HfTi3N4 [Cmmm] | PW91 | DOS near E_F (about ±0.4 eV) 0.416 states/eV per atom
zinc-blende BiGa | PBE | DOS near E_F (about ±0.4 eV) 0.127 states/eV per atom
C₂VZr [P4/mmm], phosphorus at the carbon position (P_C) (next to 4 V and 2 Zr), 1 out of 16 | r²SCAN | DOS near E_F (about ±0.4 eV) 0.394 states/eV per atom
AlBNSb [R3m], zinc at the aluminum position (Zn_Al), 25% Zn substitution | TPSS (remark: doubtful) | DOS near E_F (about ±0.4 eV) 0.111 states/eV per atom